crystal	symmetry	system	observed	method	remark	result
tetragonal RbCdCl₂Br	P4/mmm	-	-	DFT-LDA	-	isotropic shear modulus μ (Hill approximation) 15.64 GPa; Hill-averaged Young's modulus 41.58 GPa; c11 76.91 GPa; c12 25.36 GPa; c13 21.94 GPa
tetragonal Sr₄PBiS	I4mm	at 2 GPa	-	GLLB-SC	-	hole effective mass (harmonic mean over directions) 0.604 m0
Sr4SSe3	P4/mmm	-	-	DFT (PBEsol)	-	hole effective mass (harmonic mean over directions) 0.422 m0
monoclinic Pb₂Ti₄O₉F₂	C2/m	+2% biaxial strain in the (010) plane	-	optB88-vdW	-	electron effective mass 1.54 m0
tetragonal SrCu₂GeS₄	I4̄2m	-	-	RPA@r2SCAN	doubtful: it includes the strain energy of another functional's geometry	enthalpy of formation -1.00 eV/atom
tetragonal LaRu₂Zn₂C	P4/mmm	-	-	r2SCAN meta-GGA	-	bulk elastic modulus 157 GPa
orthorhombic Mn₄Ni₃Al	Immm	-	-	DFT (PBEsol)	doubtful	enthalpy of formation -0.19 eV/atom
YRu2NiGa4	R-3m	on the lattice of YCo2NiGa4	-	DFT (PBEsol)	-	bulk elastic modulus 175 GPa
Ti5ZnSn2	I4/mmm	on the lattice of Ti5ZnGa2	-	DFT (PBEsol)	-	D(E) averaged from about 0.2 eV below to about 0.2 eV above EF 0.887 states/eV per atom
orthorhombic TiIrSi	Pnma	-	-	rev-vdW-DF2	-	D(E) averaged from about 0.4 eV below to about 0.4 eV above EF 0.645 states/eV per atom
trigonal dimanganese nitride	P3̄1m	-	-	r2SCAN meta-GGA	-	magnetization M 1.67 Bohr magnetons per atom
tetragonal Hf₅MoIr₄	P4/mmm	-	-	MS0	-	D(E) averaged from about 0.2 eV below to about 0.2 eV above EF 0.591 states/eV per atom
monoclinic ordered Sr₀.₅Ca₀.₅Cu₂O₃	P2₁/m	-	-	DFT (PBEsol)	-	enthalpy of formation -1.38 eV/atom
monoclinic ordered Sn₀.₅Ge₀.₅Se	C2/m	+1% uniaxial strain along [0001]	-	TM	-	average volume per atom 24.0 Å3/atom
MoGaOF2	P4/mmm	-	-	r2SCAN meta-GGA	-	calculated VBM–CBM gap 0.00 eV
orthorhombic InB₃N₃P	Imm2	-	-	GFN1-xTB (tight binding)	doubtful: it relaxed to a cell whose proportions differ from the given one's by over 8%	D(E) averaged from about 0.2 eV below to about 0.2 eV above EF 0.358 states/eV per atom
hexagonal GdPd₂Al₃	P6/mmm	-	-	WC	-	D(E) averaged from about 0.2 eV below to about 0.2 eV above EF 0.468 states/eV per atom; spin polarization near the Fermi level -9.53 %; largest atomic spin magnetic moment 6.980 μ_B
tetragonal TaZn₃	I4/mmm	-	-	MACE-MPA-0 (machine-learned potential)	-	isotropic shear modulus μ (Hill approximation) 67.17 GPa; Hill-averaged Young's modulus 174.1 GPa; c11 210.3 GPa; c12 127.6 GPa; c13 108.4 GPa; c33 179.6 GPa
orthorhombic CoPtZrSi₂	F222	-	-	PET-OMat-S (machine-learned potential)	-	isotropic shear modulus μ (Hill approximation) 76.23 GPa; Hill-averaged Young's modulus 199.6 GPa; Poisson's ratio νH in the Hill approximation 0.309; polycrystalline P-wave velocity 5.545 km s⁻¹; polycrystalline shear wave velocity 2.912 km s⁻¹; θD from the mean sound velocity 394.6 K
monoclinic Hf₂IrSi₂	C2/m	at 8 GPa	-	r2SCAN meta-GGA	-	average volume per atom 15.8 Å3/atom
monoclinic lanthanum aluminium oxide	P2₁/m	-	LaAlO3 (perovskite, R-3c): density 6.532 g/cm³ (from unit-cell volume)	HSE06 hybrid DFT	-	density 5.067 g/cm3; mean nearest-neighbor separation 1.903 Å; unit-cell edge length a 5.630 Å; lattice parameter b 3.906 Å; lattice parameter c 6.803 Å; β angle of the conventional unit cell 110.4 degrees
Pt4Ni5	I4/mmm	-	-	DFT (PBEsol)	-	average volume per atom 12.6 Å3/atom
trigonal ordered Hf₀.₅Zr₀.₅Sb₀.₅As₀.₅	P3m1	-	-	HSE06 hybrid DFT	-	calculated VBM–CBM gap 0.00 eV
trigonal Hf₂SnS₅Te	P3m1	+3% biaxial strain in the (0001) plane	-	r2SCAN+D3(BJ)	-	average volume per atom 24.8 Å3/atom
tetragonal BaAgPSe₄	I4̄	on the lattice of BaAgPS4	-	HSE06 hybrid DFT	-	mean nearest-neighbor separation 2.385 Å; mean first-shell distance at the Se site 2.204 Å
Ni3Pb4	R-3m	-	-	DFT (PBEsol)	-	average volume per atom 20.1 Å3/atom
monoclinic PtSeBr	C2/m	-	-	HLE16	doubtful	hole effective mass (harmonic mean over directions) 1.374 m0
orthorhombic CuHg₂GaSe₄	Aem2	-	-	PBEsol+U	doubtful: it includes the strain energy of another functional's geometry	ΔE relative to the I4̄ configuration 6.281 meV atom⁻¹
Hf15Ru	Pm-3m	-	-	SG4	-	D(E) averaged from about 0.4 eV below to about 0.4 eV above EF 1.373 states/eV per atom
monoclinic In₅AlNAs₅	Cm	-	-	AM05	-	D(E) averaged from about 0.4 eV below to about 0.4 eV above EF 0.127 states/eV per atom
orthorhombic Re₃Ru	Imm2	-3.6% uniaxial strain along [001]	-	LAK	-	D(E) averaged from about 0.2 eV below to about 0.2 eV above EF 0.690 states/eV per atom; Fermi-surface average of vF 4.987 10⁵ m/s
hexagonal trinickel nitride	-	+1% uniaxial strain along [1-100]	-	r2SCAN meta-GGA	-	D(E) averaged from about 0.2 eV below to about 0.2 eV above EF 0.568 states/eV per atom; strain-induced change in total energy 0.567 meV atom⁻¹; σ (uniaxial, tension positive) 1.890 GPa